[DFT-r2SCAN] 4H-GaN (P63mc): lattice thermal conductivity along the a axis at room temperature from the Boltzmann transport equation with r2SCAN = 184.27 W m⁻¹ K⁻¹, b-axis κl at room temperature obtained by solving the BTE with the r²SCAN functional = 184.27 W m⁻¹ K⁻¹, lattice contribution to the c-axis thermal conductivity at room temperature from Boltzmann transport theory at the r2SCAN level = 162.59 W m⁻¹ K⁻¹, r2SCAN BTE mean free path Λ50 at 50% thermal conductivity accumulation at room temperature = 282.4 nm, isotropic average of the lattice thermal conductivity tensor at room temperature without isotopic disorder (phonon Boltzmann equation, r2SCAN meta-GGA) = 244.30 W m⁻¹ K⁻¹, four-phonon (4ph) share of scattering among the phonons responsible for heat transport at room temperature from the Peierls–Boltzmann equation in r2SCAN = 5.4 % [measured: GaN (wurtzite, P63mc): thermal conductivity = 215 W/(m K) (in the basal plane, low defect density, natural isotopes), thermal conductivity = 225 W/(m K) (along c, low defect density, natural isotopes)]
[DFT-PBEsol] AlCoFeSi (F-43m): bulk modulus B0 = 233 GPa
[DFT-PBEsol] Ba4Mo6O19 (I23): average linear CTE at room temperature from full quasi-harmonic PBEsol calculations = 5.3 10⁻⁶/K, proportion of the positive thermal expansion contribution cancelled by negative-Grüneisen phonons at room temperature in PBEsol = 4 %
[r2SCAN+D4] MoNbP8Si4 (Pm): E_f = -0.38 eV per atom
[DFT-r2SCAN] K2Au3S2I (R-3m): density ρ = 5.86 g/cm^3, energy above the lowest-energy combination of other phases = 44 meV atom⁻¹, cohesive energy = 3.17 eV per atom
[DFT-HSE06] B2BaBe2F2O6Zn (P-3): total (electronic + ionic) dielectric constant = 9.8
[Boltzmann equation in r2SCAN] MgO3Pt (R3c), temperature: 300: average lattice thermal conductivity at room temperature (r2SCAN) = 39.6 W m⁻¹ K⁻¹, r2SCAN BTE phonon thermal conductivity κph in the direction of poorest heat conduction at room temperature = 36.69 W m⁻¹ K⁻¹, max-to-min anisotropy ratio of the phonon thermal conductivity at room temperature from r²SCAN BTE calculations = 1.24, average phonon broadening relative to mode frequency at room temperature from the BTE with the r2SCAN functional = 0.57 %, r2SCAN BTE coherent share of κ_lat at room temperature = 0.56 %
[r2SCAN+U] O12SiW4 (C2/c): maximum on-site magnetic moment = 0.79 μB, magnetic polarization J = 0.00 T, E(lowest non-FM order) − E(FM) = -20.1 meV per magnetic atom
[DFT-r2SCAN] Cu2LiS2 (I-42d): lowest principal plasma energy = 3.89 eV, intermediate-to-maximum principal plasma frequency ratio = 0.99, flat-surface absorptance averaged over the solar spectrum = 51 %, daylight transmittance at a film thickness of 10 nm = 90 %, plasmonic figure of merit −ε′/ε″ at 633 nm = 0.00, reflectivity at 633 nm = 0.00 %
[DFT-r2SCAN] Ag10F4S2Sr3 (I4/mmm): E_f = -1.61 eV per atom
[DFT-r2SCAN] O15Zr8 (P1): shear modulus G = 83 GPa, Young's modulus of elasticity = 207 GPa
[r2SCAN+rVV10] Bi2Na3Sn (P4/mmm): absolute reflectance anisotropy between polarizations at 1064 nm = 29 points
[DFT-HSE06] CaSnO3 (R-3): net spin moment = 0.00 μB/atom
[r2SCAN+rVV10] BaHfTe3 (Pnma), temperature: 300: lattice contribution to the c-axis thermal conductivity at room temperature from Boltzmann transport theory at the r2SCAN level = 0.92 W m⁻¹ K⁻¹
[harmonic phonons in HSE06 (as a correction to r2SCAN's)] SrCuBS4 (P42/mnm): first moment of the normalized HSE06 phonon DOS = 280 cm^-1, harmonic ZPVE at the HSE06 level = 52.0 meV atom⁻¹, phonon ω_min over cell-doubling q (HSE06, < 0 if imaginary) = 27 cm^-1, phonon ω_max (HSE06) = 762 cm^-1, 1D u_rms (Cu, 0 K, HSE06) = 0.0468 Å, HSE06 mean force constant of Cu = 240 N/m
[r2SCAN with independent particles and HSE06's gap, at long wavelengths] YGeSiH4BrF2 (P2/m): long-wavelength birefringence in the independent-particle approximation = 0.257, n(0) (IPA) = 1.83
[DFT-HSE06] HfO16Po7 (C2/c): calculated smallest direct gap = 3.39 eV
[DFT-PBEsol] GaPr8Y (P4/mmm): density ρ = 6.68 g/cm^3, energy above the lowest-energy combination of other phases = 43 meV atom⁻¹, DOS(EF) = 1.31 per eV per atom
[DFT-r2SCAN] BaBiMg2Sb (Pnma): mean atomic volume = 32.7 Å³/atom
[DFT-r2SCAN] (41-50)-oriented Co3CuNi3Si14 surface (R3), ISPIN = 1: surface energy γ = 1.53 J m-2
[DFT-PBEsol] InS2Tl-II: shear modulus G = 25 GPa, Young's modulus of elasticity = 66 GPa
[DFT-r2SCAN] Cu3GaZn2 (P-3m1): bulk modulus B0 = 134 GPa
[DFT-r2SCAN] zincblende CdSe (F-43m), temperature: 300: maximum directional lattice thermal conductivity at room temperature from the Boltzmann transport equation with r2SCAN = 8.25 W m⁻¹ K⁻¹, isotropic average of the lattice thermal conductivity tensor at room temperature without isotopic disorder (phonon Boltzmann equation, r2SCAN meta-GGA) = 8.51 W m⁻¹ K⁻¹, r2SCAN four-phonon scattering fraction for heat-carrying modes at room temperature = 37 %, r2SCAN BTE mean free path Λ50 at 50% thermal conductivity accumulation at room temperature = 191.9 nm, lattice thermal conductivity along the a axis at room temperature from the Boltzmann transport equation with r2SCAN = 8.25 W m⁻¹ K⁻¹, b-axis κl at room temperature obtained by solving the BTE with the r²SCAN functional = 8.25 W m⁻¹ K⁻¹ [measured: CdSe (hexagonal, point group 6mm, P63mc): thermal conductivity = 6.2 W/(m K) (single crystal, in the basal plane, 293 K)]
[DFT-HSE06] OSZr (P213): calculated smallest direct gap = 4.24 eV